crystal & case & functional & remark & two-body interaction energy at 0.9 Å separation [eV] & two-body interaction energy at 1 Å separation [eV] & two-body interaction energy at 1.1 Å separation [eV] \\
\hline
Sb + Tl system (two neutral atoms in free space) & pair energy minus the sum of the isolated-atom energies, lowest state found & scalar-relativistic CCSD(T) & not checked against measurements & 564.7 & 359.4 & 229.0 \\